Crystal; Space group; System; Method; Remark; E_surf [J/m^2]
Ru4FeIr4; I4/mmm; (101) surface, 10.2 Å film; PET-OMat-S (machine-learned potential); -; 3.02
Nb2CoNi3; P63/mmc; (10-10)-oriented surface, 12.3 Å slab; r2SCAN; doubtful; 2.47
LaYCu2O4; P-3m1; (11-20)-oriented surface, 9.2 Å slab; MACE-MPA-0 (machine-learned potential); -; 0.82
PbCd2ZnSe4; Cm; (010)-oriented surface, 10.6 Å slab; LDA; doubtful: it includes the strain energy of another functional's geometry; 0.28
Li3Tl2Br5; C2/m; (010) surface, 6.3 Å film; LDA; doubtful: it includes the strain energy of another functional's geometry; 0.36
InBSb2; P3m1; (11-20)-oriented surface, 8.1 Å slab; PBEsol; -; 0.20
Rb3O4F; I4/mmm; (100)-oriented surface, 8.1 Å slab; r2SCAN; -; 0.32
ScPd2In7; I4/mmm; (100) surface, 4.5 Å film; LDA; doubtful: it includes the strain energy of another functional's geometry; 1.08
Fe3Co2Pd; P4/mmm; (110) surface, 7.7 Å film; PET-OMat-S (machine-learned potential); -; 2.10
SrLaTeSe; R3m; (11-20) surface, 11.0 Å film; HSE06; doubtful: it includes the strain energy of another functional's geometry; 0.70
Zr2N2S; P-3m1; (11-20) surface, 5.4 Å film; HSE03; doubtful: it includes the strain energy of another functional's geometry; 1.70
SrSiO3; Pna21; (010)-oriented surface, 16.9 Å slab; r2SCAN+D3(BJ)-ATM; -; 0.70
Ba2SrTaO6; C2/m; (010)-oriented surface, 6.0 Å slab; HISS; doubtful: it includes the strain energy of another functional's geometry; 0.86
Ba3In2Ge2; Immm; (100) surface, 11.2 Å film; r2SCAN+SOC; doubtful: it includes the strain energy of another functional's geometry; 0.74
Rb2KOCl; Cmcm; (110)-oriented surface, 3.9 Å slab; PBEsol; -; 0.25
Ti6C2N; P42/mnm; (100) surface, 5.0 Å film; PBEsol; -; 2.88